{"compound": "Ba18Y11BiMo6O54", "space_group": "P-1", "method": "r2SCAN", "minimum energy spacing between the highest and second-highest valence bands near the band edge [eV]": 1.52, "abs(Ev↑ − Ev↓) [eV]": 0.00}
{"compound": "Ag32Cu15Ge2O4(PO4)15", "space_group": "#1", "method": "r2SCAN", "minimum energy spacing between the highest and second-highest valence bands near the band edge [eV]": 0.03, "abs(Ev↑ − Ev↓) [eV]": 0.00}
{"compound": "Rh15Ir(BO3)16", "space_group": "R-3", "method": "r2SCAN", "minimum energy spacing between the highest and second-highest valence bands near the band edge [eV]": 0.19, "abs(Ev↑ − Ev↓) [eV]": 0.00}